{"compound": "SiO2(101) (α-cristobalite, OCH3 coverage 4.9 nm⁻²)", "system": "reaction SiMe3(NMe2) → SiMe3* + NMe2* (opening one of the surface's Si-O bonds; SiMe3(NMe2) = (dimethylamino)trimethylsilane), 1.63 nm² cell, gas at 10 Pa", "method": "transition-state theory on ωB97M-V//r2SCAN+rVV10", "remark": "r2SCAN+rVV10 missed its lab check on sticking probabilities; a lower path may exist; a lower, reacted state exists; with estimated vibrations", "log10 of the first-order rate constant for reaction of the adsorbed species, in s⁻¹, at 250 °C": -19.8}
{"compound": "amorphous Si3N4 with surface densities of 4.3 NH2 and 4.3 NH per nm²", "system": "reaction [C2H3O2]* + MoF6 → F* + [C2H3O2]MoF5 at a full inhibitor layer of acetic acid (bound by AcOH + NH2* → C2H3O2* + NH3; 4.3 per nm²), 1.16 nm² cell, gas at 10 Pa", "method": "transition-state theory on rev-vdW-DF2//r2SCAN+rVV10", "remark": "not checked against measurements; from a constrained structure, not a true saddle; its edge-sharing tetrahedra may be unusually reactive; one patch of a glass that a learned potential made; the slab has a lower form; with estimated vibrations", "log10 of the first-order rate constant for reaction of the adsorbed species, in s⁻¹, at 400 °C": 2.5}